Crystal, Symmetry, lab value, Functional, Result
BaGaGeH, P3m1, -, r²SCAN, effective mass of electrons in the (001) plane 0.037 m0; electron effective mass along the c axis 0.40 m0
K₂MnV₄O₁₂, P2₁/c, -, r2SCAN+U, electron m* at 12° relative to the c axis 3.2 m0; mn* at 12° to the bc-plane normal 4.3 m0; electron mass parallel to the b-axis 16 m0
C13H18ClNO, P-1, -, r2SCAN+rVV10, a-axis electron effective mass 1.8 m0
ZnBeSe₂, Cm, -, r²SCAN, electron mass parallel to the b-axis 0.22 m0; electron mass 5° off the ab-plane normal 0.24 m0; electron mass 5° off the a-axis 0.41 m0
Sr2MnGe2O7, P-421m, -, r2SCAN+U, effective mass of electrons in the (001) plane 0.43 m0; electron effective mass along the c axis 0.44 m0
Ca₂SnSe₃, P3̄m1, -, r2SCAN+rVV10, effective mass of electrons in the (001) plane 0.23 m0; electron effective mass along the c axis 0.83 m0
C₃H₇NO, P1̄, -, r2SCAN+rVV10, electron mass 5° off the [11̄0] direction 2.1 m0; electron mass 18° off the [011̄] direction 3.7 m0; electron mass 24° off the [110] direction 6.1 m0
Nd4N2Te3, Pnma, -, r2SCAN+rVV10, a-axis electron effective mass 0.78 m0; electron mass parallel to the b-axis 0.96 m0; electron effective mass along the c axis 1.1 m0
C₄₈H₂₆S₂, C2, -, r2SCAN+rVV10, [101]-direction electron mass 2.1 m0; electron mass parallel to the b-axis 40 m0
copper(I) iodide-V, -, "CuI (F-43m): electron mass 0.33 m_e (from emission band temperature shift, exciton-electron collision emission); CuI (γ, zincblende, F-43m): electron mass 0.3 m_e", r2SCAN+rVV10, effective mass of electrons in the (001) plane 0.23 m0; electron effective mass along the c axis 0.25 m0
BaCuSiTe₃, Pc, -, r2SCAN+rVV10, electron mass 20° off the a-axis 0.44 m0; electron mass 20° off the ab-plane normal 1.7 m0; electron mass parallel to the b-axis 5.8 m0
Cs₈H₅F₃, R3̄m, -, r2SCAN+rVV10, effective mass of electrons in the (001) plane 0.67 m0; electron effective mass along the c axis 0.72 m0
Sr6N3H2Cl, P-3m1, -, r²SCAN, effective mass of electrons in the (001) plane 0.77 m0; electron effective mass along the c axis 1.4 m0
C₅H₆OS, P2₁/c, -, r2SCAN+rVV10, electron m* at 23° relative to the c axis 3.1 m0; electron mass 3° off the [101] direction 6.1 m0; electron mass parallel to the b-axis 7.5 m0
Ce2CdN2Te2, P42/nmc, -, r²SCAN, effective mass of electrons in the (001) plane 11 m0; electron effective mass along the c axis 40 m0
ordered LaI₀.₅Br₂.₅, Pm, -, r2SCAN+rVV10, electron mass 5° off the [101] direction 23 m0; electron mass 7° off the [101̄] direction 23 m0
C2H2BrN3Zn, P21/c, -, r2SCAN+rVV10, electron mass 19° off the [101] direction 2.5 m0; electron mass parallel to the b-axis 3.8 m0; electron mass 8° off the [101̄] direction 8.2 m0
Li₄ScCrO₆, C2, -, r2SCAN+U, electron mass 2° off the [101̄] direction 2.0 m0; electron mass 2° off the [101] direction 5.7 m0; electron mass parallel to the b-axis 30 m0
Na₂CdZn₂O₄, C2/m, -, r²SCAN, electron mass 7° off the ab-plane normal 0.30 m0; electron mass 7° off the a-axis 0.36 m0; electron mass parallel to the b-axis 0.37 m0
Y4NiMn3O12, P-1, -, r2SCAN+U, me* at 19° from the (010) plane normal 1.1 m0; electron m* at 3° relative to the c axis 1.2 m0; electron mass 19° off the a-axis 1.4 m0
Ca₃PbCl₈, R3̄m, -, r2SCAN+rVV10, effective mass of electrons in the (001) plane 1.1 m0; electron effective mass along the c axis 12 m0
AgNi₂F₆, P1̄, -, r2SCAN+U, effective electron mass along a direction 5° from [010] 2.5 m0; mn* at 10° to the bc-plane normal 3.5 m0; electron mass 14° off the ab-plane normal 13 m0
YBi₂InO₆, P2₁/c, -, r²SCAN, electron mass parallel to the b-axis 0.61 m0; electron m* at 3° relative to the c axis 0.62 m0; mn* at 3° to the bc-plane normal 4.7 m0
MnFeF5·2H2O, Imma, -, r2SCAN+U, a-axis electron effective mass 2.9 m0; electron mass parallel to the b-axis 7.9 m0; electron effective mass along the c axis 22 m0